DFT results

Calculations on YTa2NbO6 (space group Cmcm) with r2SCAN yield a density ρ of 8.35 g/cm3, an E$_{hull}$ (compound itself excluded from the hull) of 38 meV per atom and a cohesion energy of 7.33 eV per atom.
With HSE06, we obtain for BeSiO$_3$ (space group Aem2, No. 39) a calculated min. direct gap of 7.77 eV.
Calculations on TiNb5SnTe (space group Fmmm) with r2SCAN+rVV10 yield a bulk elastic modulus of 171 GPa.
Calculations on silver(II) oxide (space group C2/m, No. 12) with r2SCAN yield a net magnetization of 0.00 Bohr magnetons per atom.